Computed values

crystal & symmetry & system & functional & d$_{min}$(O-Ru) [angstrom] \\
\hline
Ru & No. 194 & Al_Ru-O_i pair, 96-site supercell, pair distance 1.75 Å, no shared host neighbors, O coordinated to 3 Ru & r2SCAN & 1.94 \\